DFT results

crystal	symmetry	system	method	remark	result	measured
In<sub>2</sub>GaAlAs<sub>4</sub>	I-4, tetragonal	-	DFT-HSE06	-	average volume per atom 26 Å³/atom	-
Rb<sub>2</sub>SiF<sub>2</sub>Cl<sub>4</sub>	C2/m, monoclinic	-	WC	-	computed band gap E<sub>g</sub> 4.4 eV	-
Pd<sub>2</sub>FeAu	P4/mmm, tetragonal	-	EAM (force field)	without LO-TO splitting	highest-frequency Γ mode without LO–TO splitting 228 cm^-1	-
AgGaTe<sub>2</sub>	P3m1, trigonal	-	r2SCAN+rVV10	-	density ρ 6.212 g cm⁻³; average nearest-neighbor distance ⟨d<sub>NN</sub>⟩ 2.617 angstrom; a 4.075 angstrom; lattice constant c 16.09 angstrom; average of the 4 shortest interatomic distances from the Ag site 2.717 angstrom	AgGaTe2 (chalcopyrite, I-42d): density 6.05 g/cm³ (X-ray)
alpha-FeSi<sub>2</sub>	-	(001) biaxial strain, ε<sub>∥</sub> = -2.4%, ε<sub>⊥</sub> = 0	rev-vdW-DF2	without LO-TO splitting	highest-frequency Γ mode without LO–TO splitting 563 cm^-1	-
FeO	Cmcm	-	PBEsol+DMFT	doubtful: the cell's symmetry or starting geometry may have kept it from a lower structure	computed band gap E<sub>g</sub> 1.3 eV	-
ordered AlAs<sub>0.4</sub>Sb<sub>0.6</sub>	R3m, rhombohedral	-	r2SCAN+SOC	-	average volume per atom 27 Å³/atom	-
FrBe<sub>2</sub>BO<sub>3</sub>F<sub>2</sub>	R32, rhombohedral	under biaxial strain of +2% in the (0001) plane	DFT-r2SCAN	-	frequency of the lowest Γ-point optical mode (negative values denote imaginary frequencies) 66.02 cm^-1; ⟨ε<sub>∞</sub>⟩ 2.311; polarization-averaged long-wavelength refractive index 1.520; linear birefringence (e-ray index minus o-ray index) -0.059	-
ordered Cd<sub>0.25</sub>Zn<sub>0.75</sub>S	R3m, rhombohedral	P = 3 GPa	DFT-HSE06	-	frequency of the lowest Γ-point optical mode (negative values denote imaginary frequencies) 40.32 cm^-1	-
SrHfP<sub>2</sub>O<sub>8</sub>	P-3m1, trigonal	-	r2SCAN+D3(BJ)	-	orientationally averaged effective hole mass (harmonic average) 2.138 mₑ	-
Sr<sub>4</sub>LaZn	P4/mmm, tetragonal	-	DFT (LDA)	-	computed band gap E<sub>g</sub> 0.0 eV	-
CsTaOBrCl<sub>3</sub>	P1, triclinic	-	DFT-r2SCAN	-	ε(0) 6	-
CsRbTl<sub>2</sub>Hg<sub>2</sub>S<sub>4</sub>	P2, monoclinic	-	DFT (LDA)	doubtful: it includes the strain energy of another functional's geometry	alloy formation enthalpy from the P2/c parent compounds CsTlHgS<sub>2</sub> and RbTlHgS<sub>2</sub> 1.554 meV per atom	-
WNbS<sub>4</sub>	P-6m2, hexagonal	-	r2SCAN+D3(BJ)	without LO-TO splitting	highest-frequency Γ mode without LO–TO splitting 423 cm^-1	-
NbNi<sub>3</sub>	Pmmn, orthorhombic	+2% strain applied along the [010] axis	DFT-HSE06	-	DOS within ~0.2 eV of E<sub>F</sub> 0.416 states/eV per atom; strain energy per atom 4.505 meV per atom; uniaxial stress σ (positive in tension) 5.793 GPa	-
NiCu2In	P4/mmm	-	TPSS	-	DOS within ~0.2 eV of E<sub>F</sub> 0.468 states/eV per atom; ⟨v<sub>F</sub>⟩ 6.113 10⁵ m/s	-
ordered ZnSe<sub>0.625</sub>Te<sub>0.375</sub>	P3m1, trigonal	-	PET-OMAD-S (machine-learned potential)	-	average volume per atom 24 Å³/atom	-
Zr5Al2	C2/m	at 6 GPa	DFT-PBEsol	without LO-TO splitting	highest-frequency Γ mode without LO–TO splitting 307 cm^-1	-
Pd<sub>3</sub>Au	I4/mmm, tetragonal	-	MS1	-	DOS within ~0.2 eV of E<sub>F</sub> 1.426 states/eV per atom; ⟨v<sub>F</sub>⟩ 2.634 10⁵ m/s	-
TiAlC<sub>2</sub>	P4/mmm, tetragonal	-	DFT (LDA)	-	enthalpy of formation -0.1 eV per atom	-
SbI<sub>3</sub>Br<sub>2</sub>Cl<sub>6</sub>	P-1, triclinic	P = 4.5 GPa	HSE06+D3(BJ)	without LO-TO splitting	highest-frequency Γ mode without LO–TO splitting 398 cm^-1	-
Ga<sub>2</sub>AlAs<sub>3</sub>	Cmc2<sub>1</sub>, orthorhombic	-	DFT-r2SCAN	-	orientationally averaged effective hole mass (harmonic average) 0.207 mₑ; ω<sub>max</sub>(Γ) of the simulation cell 371.6 cm^-1	-
Ca<sub>2</sub>CdSnN	P4/mmm, tetragonal	-	MACE-MPA-0 (machine-learned potential)	-	incompressibility 54 GPa	-
YScGe<sub>2</sub>	Amm2, orthorhombic	-	SevenNet-0 (machine-learned potential)	-	average volume per atom 21 Å³/atom	-